Calculations on the gas-phase ion-pair formation e⁻ + CrOF3 → CrOF2⁺ + F⁻ + e⁻ with r²SCAN-D4//ωB97X-D3(BJ) (remark: not checked against measurements; the double hybrid and the other functionals disagree) yield a 0 K thermochemical threshold energy of 11.55 eV.
Calculations on the reaction GeHCl(g) + e⁻ → GeCl⁺(g) + H(g) + 2e⁻ with ωB97M-V//ωB97X-D3(BJ) (remark: not checked against measurements) yield a 0 K thermochemical threshold energy of 10.08 eV.
Calculations on the gas-phase dissociative electron attachment e⁻ + iPrCp → C8H10 (SMILES CC(C)C1=CC=C[C]1) + H⁻ (parent molecule: isopropylcyclopentadienyl radical) with r²SCAN-D4//ωB97X-D3(BJ) (remark: not checked against measurements) yield a 0 K thermochemical threshold energy of 3.99 eV.
Calculations on the gas-phase dissociative ionization e⁻ + MoMeCl → MoMe⁺ + Cl + 2 e⁻ with B2GP-PLYP-D3(BJ)//ωB97X-D3(BJ) (remark: not checked against measurements) yield a 0 K thermochemical threshold energy of 11.31 eV.
With ωB97M-V//ωB97X-D3(BJ), we obtain for the ZrF$_{4}$⁻ + C$_{2}$H$_{4}$ channel of dissociative attachment to ZrF$_{4}$(C$_{2}$H$_{4}$) in the gas phase (remark: not checked against measurements) a 0 K thermochemical threshold energy of -0.22 eV.
With r²SCAN-D4//ωB97X-D3(BJ), we obtain for the gas-phase dissociative ionization e⁻ + GaCl(OEt) → GaCl⁺ + OEt + 2 e⁻ (remark: not checked against measurements; a structure keeps a stray imaginary mode) a 0 K thermochemical threshold energy of 11.33 eV.
With B2GP-PLYP-D3(BJ)//ωB97X-D3(BJ), we obtain for dissociative ionization of gaseous CoO(OH) into Co(OH) + O⁺ + 2 e⁻ by electron impact (remark: not checked against measurements) a 0 K thermochemical threshold energy of 18.43 eV.
With ωB97M-V//ωB97X-D3(BJ), we obtain for the reaction MoSCl$_{4}$(g) + e⁻ → MoCl$_{4}$⁺(g) + S(g) + 2e⁻ (remark: not checked against measurements) a 0 K thermochemical threshold energy of 11.40 eV.